compound  symmetry  system  theory  remark  result
CaHgSn  -  thin (10-10)-oriented layer, thickness ~8 Å, Au replacing the outermost Hg atoms  DFT-r2SCAN  -  near-Fermi-level density of states (DOS, window half-width ≈ 0.2 eV) 0.468 states/eV per atom
Pb3O4  P42/mbc  Bi substituting for Pb (6-fold site), 1 in 12  DFT (LDA)  doubtful: the moment doesn't fit the electron count, so bands are partly filled on this k-mesh  total magnetic moment per cell 0.606 Bohr magnetons; maximum atom-resolved spin moment 0.104 Bohr magnetons
Sc5IrIn4  P4/mmm  (110) surface, 8.9 Å film  DFT-HSE06  doubtful  near-Fermi-level density of states (DOS, window half-width ≈ 0.2 eV) 0.485 states/eV per atom
CrIr3  Pmmn  neutral Ir vacancy (site 2 of 2), 32-atom cell  DFT-HSE06  -  near-Fermi-level density of states (DOS, window half-width ≈ 0.4 eV) 0.634 states/eV per atom
CoMo4Ta5  -  thin (110)-oriented layer, thickness ~9 Å, Pt replacing the outermost Co atoms  BEEF-vdW  -  near-Fermi-level density of states (DOS, window half-width ≈ 0.2 eV) 0.744 states/eV per atom
orthorhombic Cl2N2O4PdRb2  Cmce, No. 64  -  DFT-HSE06  -  calculated largest gap near EF 3.605 eV; calculated energy gap between occupied and unoccupied states 3.605 eV
rhombohedral Al5Ga2Sb7  R3m, No. 160  neutral Sb vacancy (VSb) (site 7 of 7), 42-atom supercell, referenced to the pure elements  r2SCAN+D3(BJ)  -  defect formation enthalpy ΔHf 3.99 eV
orthorhombic CuNaTe3Zr  Pnma, No. 62  (100)-oriented surface, t_film = 14.7 Å  DFT-r2SCAN  -  average nearest-neighbor distance ⟨dNN⟩ 2.797 Å; extent of the slab's atomic coordinates along the surface normal 12.65 Å; minimum distance between any two atoms 2.601 Å
cubic AgAlPtRu  F-43m, No. 216  neutral Ru antisite on the Pt site (RuPt), 32-atom supercell, referenced to the pure elements  DFT-r2SCAN  -  defect formation enthalpy ΔHf 1.54 eV
tetragonal Cl4Th  I41/a, No. 88  (101)-oriented surface, t_film = 11.5 Å  DFT-r2SCAN  -  surface energy 0.14 J/m^2
tetragonal Fe3TaV2  P4/mmm, No. 123  neutral Fe vacancy (Vac_Fe) (4-fold site), 24-atom supercell  DFT-r2SCAN  doubtful  near-Fermi-level density of states (DOS, window half-width ≈ 0.4 eV) 0.870 states/eV per atom; spin polarisation near the Fermi level 17.05 %; total magnetic moment per cell 8.14 Bohr magnetons; maximum atom-resolved spin moment 2.062 Bohr magnetons
orthorhombic O4ScV  Cmcm, No. 63  substitutional Hf impurity at the vanadium site (Hf_V), on 1 of 6 sublattice sites  DFT-r2SCAN  doubtful  substitution energy 1.07 eV
tetragonal In2SSe2  I41md, No. 109  -  sX-LDA  -  calculated largest gap near EF 1.944 eV; calculated energy gap between occupied and unoccupied states 1.944 eV
tetragonal NbV4W5  P4/mmm, No. 123  (110)-oriented surface, t_film = 6.5 Å  SevenNet-0 (machine-learned potential)  -  surface energy 3.82 J/m^2
rhombohedral BiF6Mo  R-3, No. 148  -  PET-OMat-S (machine-learned potential)  doubtful: it relaxed to a cell whose proportions differ from the given one's by over 8%  GH 12.97 GPa; Young's modulus (Voigt–Reuss–Hill average) 22.86 GPa; elastic modulus C11 22.83 GPa; elastic modulus C12 -13.85 GPa; elastic modulus C13 5.66 GPa; elastic modulus C33 30.33 GPa
theta-NTa  -  substitutional Na impurity at the Ta site (NaTa), on 1 of 18 sublattice sites  DFT-r2SCAN  -  unit-cell parameter a 2.947 Å; cell length c 2.866 Å; doped-site bond distance d_avg, averaged over the 6 nearest neighbours 2.319 Å; volumetric strain based on volume per atom 0.112 %
tetragonal Au5GeIn  P4/mmm, No. 123  neutral In vacancy (VIn), 28-atom supercell, referenced to the pure elements  r2SCAN+SOC  doubtful: it includes the strain energy of another functional's geometry  defect formation enthalpy ΔHf 1.05 eV
monoclinic Br3NbSe  P2/c, No. 13  neutral Nb vacancy (VNb), 40-atom supercell, referenced to the pure elements  r2SCAN+D3(BJ)  -  defect formation enthalpy ΔHf 4.61 eV
tetragonal Al3RhRu3Ti  P4mm, No. 99  (110)-oriented surface, t_film = 6.4 Å  DFT-PBEsol  -  surface energy 2.53 J/m^2
orthorhombic CaPd2Sn  Pmmn, No. 59  (010)-oriented surface, t_film = 10.2 Å  DFT-r2SCAN  -  near-Fermi-level density of states (DOS, window half-width ≈ 0.2 eV) 0.431 states/eV per atom
monoclinic BiGaSe3  P21/m, No. 11  (010)-oriented surface, t_film = 11.7 Å  DFT-r2SCAN  -  valence band maximum below the vacuum level 5.72 eV
ZrGeSeTe3  Cmc21  sheet, 1 layer  r2SCAN+D3(BJ)  -  electron affinity χ 3.87 eV
tetragonal GaLa2Ni2  P4/mbm, No. 127  substitutional Fe impurity at the Ni site (FeNi), on 1 of 12 sublattice sites  DFT-r2SCAN  -  unit-cell parameter a 7.355 Å; cell length c 3.903 Å; doped-site bond distance d_avg, averaged over the 9 nearest neighbours 2.841 Å; volumetric strain based on volume per atom -0.087 %
triclinic Pb7S6Se2Sn  P-1, No. 2  substitutional Ge impurity at the Pb site (GePb) (next to 5 S and 1 Se), on 1 of 14 sublattice sites  DFT-PBEsol  -  substitution energy 0.77 eV